[HSE06 (relaxed in HSE06) + transition-state theory with r2SCAN prefactors] interstitial H in amorphous In-Ga-Mg oxide (In:Ga:Mg = 1:1:1), 154-atom sample no. 1 (remark: a learned potential made the glass; the activation energy is too high, to judge by measurements on In-Ga-Zn oxides; corrected for the glass's own relaxation): log10 defect diffusivity (cm²/s), 100 °C, EF at conduction band minimum, trapping at q = -1 = -18.8, log10 defect diffusivity (cm²/s), 200 °C, EF at conduction band minimum, trapping at q = -1 = -14.9, log10 defect diffusivity (cm²/s), 300 °C, EF at conduction band minimum, trapping at q = -1 = -12.4, log10 defect diffusivity (cm²/s), 400 °C, EF at conduction band minimum, trapping at q = -1 = -10.7
[DD-PBE0 + transition-state theory with r2SCAN prefactors] interstitial H in a non-crystalline In-Sn-Zn mixed oxide (In:Sn:Zn = 1:1:1 by moles of metal), sample #5, 150 atoms (remark: a learned potential made the glass; the activation energy is too high, to judge by measurements on In-Ga-Zn oxides): log10 of the defect diffusivity in cm²/s, charge +1, 100 °C = -19.4, log10 of the defect diffusivity in cm²/s, charge +1, 200 °C = -15.3, log10 of the defect diffusivity in cm²/s, charge +1, 300 °C = -12.7, log10 of the defect diffusivity in cm²/s, charge +1, 400 °C = -11.0
[HISS + transition-state theory with r2SCAN prefactors] interstitial H in amorphous Sn-Zn oxide (Sn:Zn = 1:1), 155-atom sample no. 6 (remark: a learned potential made the glass; the activation energy is too high, to judge by measurements on In-Ga-Zn oxides): log10 of the defect diffusivity in cm²/s, charge +1, 100 °C = -17.9, log10 of the defect diffusivity in cm²/s, charge +1, 200 °C = -14.3, log10 of the defect diffusivity in cm²/s, charge +1, 300 °C = -12.0, log10 of the defect diffusivity in cm²/s, charge +1, 400 °C = -10.4
[HISS + transition-state theory with r2SCAN prefactors] interstitial H in amorphous In-Ga-Zn oxide (In:Ga:Zn = 2:1:3), 162-atom sample no. 7 (remark: a learned potential made the glass; the activation energy is too high, to judge by measurements): log10 of the defect diffusivity in cm²/s, charge +1, 100 °C = -17.8, log10 of the defect diffusivity in cm²/s, charge +1, 200 °C = -14.5, log10 of the defect diffusivity in cm²/s, charge +1, 300 °C = -12.2, log10 of the defect diffusivity in cm²/s, charge +1, 400 °C = -10.7
[HSE06 + transition-state theory with r2SCAN prefactors] extra H atom placed interstitially in amorphous In-Ga-Sn-Zn oxide with In:Ga:Sn:Zn = 2:1:1:2, sample #2, 145 atoms (remark: a learned potential made the glass; the activation energy is too high, to judge by measurements on In-Ga-Zn oxides): log10 of the defect diffusivity in cm²/s, charge +1, 100 °C = -18.5, log10 of the defect diffusivity in cm²/s, charge +1, 200 °C = -14.8, log10 of the defect diffusivity in cm²/s, charge +1, 300 °C = -12.5, log10 of the defect diffusivity in cm²/s, charge +1, 400 °C = -10.8